{"compound": "ordered W₀.₅Mo₀.₅S₂", "system": "isolated sheet", "method": "PET-OMAD-S (machine-learned potential)", "lowest q = 0 optical phonon frequency ν_opt (minus sign if imaginary) [cm-1]": 139.1}
{"compound": "Pb₃Hf₂TiO₉", "space_group": "Pm", "method": "MACE-MPA-0+D3(BJ) (machine-learned potential)", "lowest q = 0 optical phonon frequency ν_opt (minus sign if imaginary) [cm-1]": -71.52}
{"compound": "niobium monophosphide (NbP)", "space_group": "I4₁md", "system": "-3% strain applied along the [110] axis", "method": "LDA", "lowest q = 0 optical phonon frequency ν_opt (minus sign if imaginary) [cm-1]": 187.6}
{"compound": "BaPtSb", "space_group": "P-6m2", "method": "r2SCAN", "lowest q = 0 optical phonon frequency ν_opt (minus sign if imaginary) [cm-1]": 55.12}
{"compound": "VSeTe", "system": "isolated sheet", "method": "MACE-MPA-0 (machine-learned potential)", "lowest q = 0 optical phonon frequency ν_opt (minus sign if imaginary) [cm-1]": 95.45}
{"compound": "zirconium silicon sulfide (ZrSiS)", "space_group": "P4/nmm", "method": "PBEsol", "lowest q = 0 optical phonon frequency ν_opt (minus sign if imaginary) [cm-1]": 133.5}
{"compound": "IrCu", "space_group": "P4/mmm", "method": "PET-OMat-S (machine-learned potential)", "lowest q = 0 optical phonon frequency ν_opt (minus sign if imaginary) [cm-1]": 160.5}
{"compound": "Li2O", "space_group": "Fm-3m", "system": "+2% biaxial strain in the (111) plane", "method": "PBE+D3(BJ)", "lowest q = 0 optical phonon frequency ν_opt (minus sign if imaginary) [cm-1]": 436.9}
{"compound": "NbW2Al6", "space_group": "C222", "method": "MACE-MPA-0 (machine-learned potential)", "lowest q = 0 optical phonon frequency ν_opt (minus sign if imaginary) [cm-1]": -66.62}
{"compound": "rutile NiF2", "space_group": "P42/mnm", "method": "PBEsol", "lowest q = 0 optical phonon frequency ν_opt (minus sign if imaginary) [cm-1]": 69.57}
{"compound": "TiAu2", "space_group": "I4/mmm", "system": "+1.6% biaxial strain in the (001) plane", "method": "PBE", "lowest q = 0 optical phonon frequency ν_opt (minus sign if imaginary) [cm-1]": 115.9}
{"compound": "HfSTe", "system": "isolated sheet, strained +0.75% along both in-plane axes", "method": "PBE", "lowest q = 0 optical phonon frequency ν_opt (minus sign if imaginary) [cm-1]": 76.32}
{"compound": "CsKTe", "space_group": "F-43m", "method": "PBEsol", "lowest q = 0 optical phonon frequency ν_opt (minus sign if imaginary) [cm-1]": 77.89, "average high-frequency dielectric constant": 3.613}
{"compound": "CuAlO2", "space_group": "P3m1", "method": "SevenNet-0 (machine-learned potential)", "lowest q = 0 optical phonon frequency ν_opt (minus sign if imaginary) [cm-1]": 39.52}
{"compound": "ordered Cd₀.₂₅Zn₀.₇₅S", "space_group": "P3m1", "method": "PET-MAD-S 1.6 (machine-learned potential)", "lowest q = 0 optical phonon frequency ν_opt (minus sign if imaginary) [cm-1]": 38.50}
{"compound": "NaAgClBr", "space_group": "R3m", "method": "MACE-MPA-0 (machine-learned potential)", "lowest q = 0 optical phonon frequency ν_opt (minus sign if imaginary) [cm-1]": 46.04}
{"compound": "cubic antiperovskite Ba₃NAs", "system": "+1% strain applied along the [111] axis", "method": "r2SCAN", "lowest q = 0 optical phonon frequency ν_opt (minus sign if imaginary) [cm-1]": -193.3}
{"compound": "BaSrZrSnO₆", "space_group": "Pmmm", "method": "PBEsol", "lowest q = 0 optical phonon frequency ν_opt (minus sign if imaginary) [cm-1]": -87.71}
{"compound": "AuAlAsBr", "space_group": "R3m", "method": "PBEsol+D3(BJ)", "lowest q = 0 optical phonon frequency ν_opt (minus sign if imaginary) [cm-1]": -31.56}
{"compound": "ordered W₀.₅Mo₀.₅SSe", "space_group": "P3m1", "method": "PBE+D3(BJ)", "lowest q = 0 optical phonon frequency ν_opt (minus sign if imaginary) [cm-1]": 29.91, "average high-frequency dielectric constant": 13.00, "directionally averaged long-wavelength refractive index": 3.606}
{"compound": "ScTaBO", "space_group": "P-6m2", "method": "MACE-MPA-0 (machine-learned potential)", "lowest q = 0 optical phonon frequency ν_opt (minus sign if imaginary) [cm-1]": 81.87}
{"compound": "TaW₂", "space_group": "Fmmm", "system": "(001)-plane biaxial strain: +0.75%", "method": "PBE", "lowest q = 0 optical phonon frequency ν_opt (minus sign if imaginary) [cm-1]": 117.9}
{"compound": "TiTaAl₂", "space_group": "Pmmm", "method": "SevenNet-l3i5 (machine-learned potential)", "lowest q = 0 optical phonon frequency ν_opt (minus sign if imaginary) [cm-1]": 63.36}
{"compound": "WAsBr", "system": "isolated sheet", "method": "BLYP", "lowest q = 0 optical phonon frequency ν_opt (minus sign if imaginary) [cm-1]": 122.7}